DFT results

- Rb2PdTe3O12 [R-3m]: r²SCAN calculated minimum direct band gap with spin-orbit coupling 1.72 eV
- Tl2CaF4 [I4/mmm]: r²SCAN calculated minimum direct band gap with spin-orbit coupling 4.14 eV